Calculated properties

Formula  Symmetry  Case  Theory  Remark  Result
SiGe  F-43m  recoiling Ge atom, bonded to 4 Si, 144-atom cell at 0 K, kicked about 3° off [110], 33° from pointing at a bonded neighbour, on a line that passes 0.2 Å from the Ge atom 3.9 Å ahead  r²SCAN molecular dynamics  -  maximum excursion d_max of the primary knock-on atom (PKA) following a recoil of 6.91 eV 1.70 angstrom; maximum excursion d_max of the primary knock-on atom (PKA) following a recoil of 8.29 eV 1.96 angstrom; maximum excursion d_max of the primary knock-on atom (PKA) following a recoil of 9.95 eV 2.20 angstrom; maximum excursion d_max of the primary knock-on atom (PKA) following a recoil of 11.9 eV 2.47 angstrom; maximum excursion d_max of the primary knock-on atom (PKA) following a recoil of 14.3 eV 2.76 angstrom; maximum excursion d_max of the primary knock-on atom (PKA) following a recoil of 17.2 eV 3.07 angstrom
gallium(III) arsenide (GaAs)  F-43m  As primary knock-on atom (PKA), 4 Ga nearest neighbours, 144-atom supercell at 0 K, initial velocity ~3° from [110] and 33° from the vector to one of those neighbours, aimed to pass 0.2 Å from the As atom 4.0 Å ahead  r²SCAN molecular dynamics  -  maximum excursion d_max of the primary knock-on atom (PKA) following a recoil of 6.91 eV 1.61 angstrom; maximum excursion d_max of the primary knock-on atom (PKA) following a recoil of 8.29 eV 1.86 angstrom; maximum excursion d_max of the primary knock-on atom (PKA) following a recoil of 9.95 eV 2.12 angstrom; maximum excursion d_max of the primary knock-on atom (PKA) following a recoil of 11.9 eV 2.45 angstrom; maximum excursion d_max of the primary knock-on atom (PKA) following a recoil of 14.3 eV 3.01 angstrom; maximum excursion d_max of the primary knock-on atom (PKA) following a recoil of 17.2 eV 4.89 angstrom
trisilicon tetranitride (Si₃N₄)  -  N primary knock-on atom (PKA), β-Si₃N₄ lattice, site off the triad axes, 3-fold coordinated by Si, cell size 182 atoms, temperature 0 K, [-0.5 1 -0.5 -0.02] recoil aimed 62° off a bonded neighbour, N atom at a lateral offset of 0.0 Å and a forward distance of 4.8 Å  r²SCAN molecular dynamics  -  maximum excursion d_max of the primary knock-on atom (PKA) following a recoil of 11.9 eV 1.40 angstrom; maximum excursion d_max of the primary knock-on atom (PKA) following a recoil of 14.3 eV 1.55 angstrom; maximum excursion d_max of the primary knock-on atom (PKA) following a recoil of 17.2 eV 1.75 angstrom; maximum excursion d_max of the primary knock-on atom (PKA) following a recoil of 20.6 eV 2.00 angstrom; maximum excursion d_max of the primary knock-on atom (PKA) following a recoil of 24.8 eV 2.33 angstrom; maximum excursion d_max of the primary knock-on atom (PKA) following a recoil of 27.1 eV 2.89 angstrom
hafnium dioxide (HfO₂)  -  O primary knock-on atom (PKA), baddeleyite-type monoclinic phase with a < b < c and β = 99°, 192-atom cell, T = 0 K, primary knock-on atom bonded to 4 Hf, launched ~3° off [-100] and 43° from head-on with a bonded neighbour, aimed to miss the O atom 2.2 Å ahead by 1.2 Å  r²SCAN molecular dynamics  may be off, as a trajectory didn't conserve energy well  maximum excursion d_max of the primary knock-on atom (PKA) following a recoil of 20.6 eV 3.71 angstrom
AlN  P63mc  recoiling Al atom, wurtzite structure, bonded to 4 N, 192-atom cell at 0 K, kicked about 3° off the line of one of its bonds, towards that neighbour, 3° from pointing at a bonded neighbour, 108° from the c axis, on a line that passes 0.1 Å from the N atom 1.9 Å ahead  r²SCAN molecular dynamics  -  maximum excursion d_max of the primary knock-on atom (PKA) following a recoil of 11.9 eV 0.77 angstrom; maximum excursion d_max of the primary knock-on atom (PKA) following a recoil of 14.3 eV 0.83 angstrom; maximum excursion d_max of the primary knock-on atom (PKA) following a recoil of 17.2 eV 0.89 angstrom; maximum excursion d_max of the primary knock-on atom (PKA) following a recoil of 18.8 eV 0.92 angstrom; maximum excursion d_max of the primary knock-on atom (PKA) following a recoil of 20.6 eV 0.96 angstrom
carborundum (SiC)  F-43m  C primary knock-on atom (PKA), PKA bonded to 4 Si, 184-atom supercell, T = 0 K, recoil about 3° off [-1-1-1] and 3° from the direction to a bonded neighbor, impact parameter 0.1 Å with the Si atom 1.9 Å ahead  r²SCAN molecular dynamics  -  maximum excursion d_max of the primary knock-on atom (PKA) following a recoil of 11.9 eV 1.04 angstrom; maximum excursion d_max of the primary knock-on atom (PKA) following a recoil of 14.3 eV 1.15 angstrom; maximum excursion d_max of the primary knock-on atom (PKA) following a recoil of 17.2 eV 1.26 angstrom; maximum excursion d_max of the primary knock-on atom (PKA) following a recoil of 20.6 eV 1.37 angstrom; maximum excursion d_max of the primary knock-on atom (PKA) following a recoil of 24.8 eV 1.49 angstrom; maximum excursion d_max of the primary knock-on atom (PKA) following a recoil of 29.7 eV 1.61 angstrom
elemental silicon (Si)  Fd-3m  Si primary knock-on atom (PKA), PKA bonded to 4 Si, 144-atom supercell, T = 0 K, recoil about 3° off [311] and 32° from the direction to a bonded neighbor, impact parameter 1.2 Å with the Si atom 2.0 Å ahead  r²SCAN molecular dynamics  -  maximum excursion d_max of the primary knock-on atom (PKA) following a recoil of 20.6 eV 3.90 angstrom; maximum excursion d_max of the primary knock-on atom (PKA) following a recoil of 22.6 eV 4.82 angstrom; maximum excursion d_max of the primary knock-on atom (PKA) following a recoil of 24.8 eV 6.02 angstrom
aluminium oxide (Al₂O₃)  -  O primary knock-on atom (PKA), corundum phase, site bonded to 4 aluminum atoms, 190-atom box at 0 K, knock-on in the [-0.2 -0.8 1 -0.17] direction, 61° from head-on with a bonded neighbor, initial line of flight missing the aluminum atom 3.1 Å ahead by 0.9 Å  r²SCAN molecular dynamics  -  maximum excursion d_max of the primary knock-on atom (PKA) following a recoil of 11.9 eV 1.42 angstrom; maximum excursion d_max of the primary knock-on atom (PKA) following a recoil of 14.3 eV 1.56 angstrom; maximum excursion d_max of the primary knock-on atom (PKA) following a recoil of 17.2 eV 1.72 angstrom; maximum excursion d_max of the primary knock-on atom (PKA) following a recoil of 20.6 eV 1.92 angstrom; maximum excursion d_max of the primary knock-on atom (PKA) following a recoil of 22.6 eV 2.10 angstrom; maximum excursion d_max of the primary knock-on atom (PKA) following a recoil of 24.8 eV 2.69 angstrom